First-principles data

crystal, space group, functional, enthalpy of mixing ΔH_mix from the I-42d end members Nb2Co2GaSb and Nb2Co2GaAs [meV per atom], directionally averaged hole effective mass (harmonic mean) [m₀]
Nb4Co4Ga2SbAs, "I-4, no. 82", PBEsol, 8.878, 0.413